Calculated properties

1. germanium, Ga(Ge)-N(Ge) associate, at the measured lattice, charge -1, spin 1/2, about C3v symmetry, nucleus: Ge with 4 Ge at 2.45 to 2.46 Å, 8.27 Å from the atom with the most spin, mean of 6 alike: HSE06 (remark: the cell is far too small for this state; sensitive to the k-mesh; the isotropic part lacks core polarization) isotropic ⁷³Ge hyperfine constant -12.7 MHz, ⁷³Ge axial hyperfine parameter b (defined by A∥ = a + 2b) -0.25 MHz